1. Y<sub>8</sub>BTe<sub>4</sub>Se<sub>3</sub> [R-3m, rhombohedral], P<sub>Te</sub> (site 1 of 2), 1/8 substitution: PET-OMat-S (machine-learned potential) substitution energy 0.87 eV
2. Ti<sub>2</sub>Pt<sub>2</sub>Pd [P4/mbm, tetragonal], (100) surface plane, film 10.9 angstroms in thickness: DFT (PBEsol) density of states within about 0.2 eV of the Fermi level 1.058 states/eV per atom
3. Y<sub>3</sub>Ru<sub>4</sub>Bi [C2/m, monoclinic]: DFT (r2SCAN) volume 19.1 Å³ per atom
4. PdCu<sub>8</sub>, (100)-cut slab, slab thickness ca. 12 Å, Miller indices {110} in the underlying cubic lattice, Zn substitution at the outermost Cu positions: WC work function 3.63 eV
5. C15 TiCo<sub>2</sub> [Fd-3m, cubic], Al<sub>Ti</sub>, 1/8 substitution: DFT (r2SCAN) substitution energy 0.13 eV
6. BaAgSn<sub>6</sub> [P4/mmm, tetragonal]: DFT (r2SCAN) volume 30.5 Å³ per atom
7. Cu<sub>3</sub>Zn [P6<sub>3</sub>/mmc, hexagonal], Al<sub>Zn</sub>, 1/6 substitution: DFT (r2SCAN) (remark: doubtful) density of states within about 0.4 eV of the Fermi level 0.256 states/eV per atom
8. Hf<sub>2</sub>TiMo<sub>9</sub> [Immm, orthorhombic]: DFT (PBEsol) longitudinal speed of sound in a polycrystal 5.608 km/s, transverse speed of sound in a polycrystal 2.854 km/s, elastic Debye temperature 377.8 K